| compound | symmetry | system | functional | remark | E_surf [J/m^2] |
|---|---|---|---|---|---|
| orthorhombic K5AsS4Br2 (110) | Amm2 | - | r2SCAN+rVV10 | - | 0.31 |
| tetragonal SmPdSb2 (samarium palladium antimonide) | P4/nmm | (101)-oriented surface | DFT (r2SCAN) | - | 0.81 |
| cubic RbIr4Sb12 (rubidium iridium antimonide) | Im-3 | (100)-oriented surface | DFT (r2SCAN) | - | 0.75 |
| orthorhombic Y3AgN (yttrium silver nitride) | Imma | (112)-oriented surface | DFT (r2SCAN) | - | 1.29 |
| orthorhombic CaTi2SnO6 (calcium titanium tin oxide) | Pmc21 | (100)-oriented surface | r2SCAN+rVV10 | - | 0.71 |
| hexagonal Pt2Si3 (platinum silicide) | P63/mmc | (10-12)-oriented surface | DFT (r2SCAN) | perhaps lowered by a distortion | 1.21 |
| monoclinic CdSnSbP (11-1) | Cc | - | DFT (r2SCAN) | - | 0.56 |
| LuMn6AlGe5 | P-6m2 | (10-10) surface | DFT (r2SCAN) | - | 1.33 |
| orthorhombic HfMoN2 (hafnium molybdenum nitride) | Pnma | (102)-oriented surface | DFT (r2SCAN) | - | 2.15 |
| monoclinic Sc6GeSe5 (10-1) | C2/m | - | DFT (r2SCAN) | - | 0.60 |
| Sc4RhIn | F-43m | (110) surface | DFT (r2SCAN) | - | 1.36 |
| trigonal CaBe2As2 (calcium beryllium arsenide) | P-3m1 | (0001)-oriented surface | DFT (r2SCAN) | - | 0.56 |